First-principles data

formula & space group & system & theory & remark & defect formation energy [eV] \\
\hline
IrCa$_2$Si & R3m, #160 & neutral vacant iridium site (Va$_\text{Ir}$), 28-atom cell, chemical potentials of the pure elements & GGA-PBEsol & - & 2.2 \\
TiCsO$_6$I & P312, #149 & neutral vacant oxygen site (Va$_\text{O}$), 27-atom cell, chemical potentials of the pure elements & GGA-PBEsol & - & 1.4 \\
FeRu$_2$Ta & Fm$\bar{3}$m, #225 & neutral ruthenium-on-tantalum antisite defect (Ru$_\text{Ta}$), 32-atom cell, chemical potentials of the pure elements & MACE-MPA-0 (machine-learned potential) & - & 2.3 \\
ZrSnSe4 & - & neutral Se vacancy (site 2 of 3) in a sheet, 36-atom cell, from the pure elements & r²SCAN+SOC & doubtful: it includes the strain energy of another functional's geometry & 2.3 \\